First-principles data

r2SCAN predicts that orthorhombic TaRhB (space group No. 63) has a nearest-neighbour spacing d(B–B) of 1.79 Å, a nearest-neighbour bond length d(Rh–B) of 2.28 Å and a nearest-neighbour bond length d(Ta–B) of 2.43 Å.
r2SCAN+rVV10 predicts that monoclinic Na₂PuHf₂Se₆ (space group No. 12) has a total magnetic moment per atom of 0.0 μ_B/atom.
r2SCAN gives rhombohedral Y₂Zn₁₆Si (space group No. 160) an imaginary part of the dielectric constant due to interband transitions at 0.5 eV of 74, an imaginary part of the dielectric constant due to interband transitions at 0.75 eV of 52, an imaginary part of the dielectric constant due to interband transitions at 1 eV of 49, an imaginary part of the dielectric constant due to interband transitions at 1.25 eV of 39, an imaginary part of the dielectric constant due to interband transitions at 1.5 eV of 32 and an imaginary part of the dielectric constant due to interband transitions at 2 eV of 35.
r2SCAN+U predicts that rhombohedral Cs₂ScV₃F₁₂ (space group No. 166) has a computed band-gap energy of 0.0 eV.
r2SCAN predicts that hexagonal EuGaGe (space group No. 194) has a reflectance dip wavelength of 430 nm and a reflectivity at the dip of 42 %.
r2SCAN gives cubic DyRu₂Zn₂₀ (space group No. 227) a partial DOS of Dy 5d states at EF per eV and Dy atom of 0.69, a partial DOS of Ru 4d states at EF per eV and Ru atom of 0.61 and a partial DOS of Zn 3d states at EF per eV and Zn atom of 0.008.
r2SCAN gives hexagonal Y₃Mg₃AgAl₂ (space group No. 189) a spectral extent of optical hyperbolicity of 0.00 eV and a mean imaginary part of the interband dielectric function from 800 to 2500 nm of 38.
r2SCAN predicts that La6Mg2FeCo (space group R3m) has a mean La Bader volume of 30.5 Å^3, a mean Mg Bader volume of 41.7 Å^3, a mean Fe Bader volume of 20.8 Å^3 and a mean Co Bader volume of 21.9 Å^3.
r2SCAN predicts that tetragonal SrNiIrAs₂ (space group No. 119) has an optical absorption per unit volume of a small spherical particle in water between 400 and 700 nm of 22 μm²/μm³ and an optical absorption per unit volume of a small spherical particle in water between 700 and 1350 nm of 9.0 μm²/μm³.
r2SCAN predicts that monoclinic Rh₃Pd₂Pt₄ (space group No. 12) has an absolute value of the spin moment μS at the Rh site (SOC included) of 0.91 μB, an absolute value of the spin moment μS at the Pd site (SOC included) of 0.40 μB, an absolute value of the spin moment μS at the Pt site (SOC included) of 0.35 μB and a net spin magnetisation including spin-orbit coupling of 4.77 μB per formula unit.
r2SCAN gives tetragonal Ti₂RuPdSb₂ (space group No. 122) a hole effective mass in the ab plane of 0.97 m_e and a hole effective mass along c of 0.94 m_e.
r2SCAN predicts that orthorhombic Y₂MgRu (space group No. 62) has a mean Y Bader volume of 20.1 Å^3, a mean Mg Bader volume of 19.5 Å^3 and a mean Ru Bader volume of 42.3 Å^3.